DFT results

When a neutral Al vacancy (site 5 of 5) in GaAl5PAs5 (P3m1) (36-atom cell, from the pure elements) is calculated with SevenNet-l3i5 (machine-learned potential), the formation energy is 0.8 eV.